## GaAl3PAs3 (P3m1)
PET-OMat-S+D3(BJ) (machine-learned potential) results
formation energy: -0.4 eV atom⁻¹

## InAu$_{2}$Sb (Pmmm, #47)
OFR2 results
volume per atom: 22 Å³ per atom

## HgCd$_{3}$S$_{2}$Se$_{2}$ (R3m, #160)
HISS results
remark: doubtful
calculated E$_{gap}$: 0.2 eV

## FePt2Cu (P4/mmm)
DFT (r2SCAN) results
mass per unit volume: 15.46 g/cm^3
average nearest-neighbor distance: 2.650 Å
unit-cell parameter a: 2.764 Å
unit-cell parameter c: 7.165 Å
mean bond length between the Cu site and its 12 nearest neighbours: 2.691 Å
experiment: density 14.9 g/cm³ (tulameenite), a = 3.891, c = 3.577 Å (tulameenite)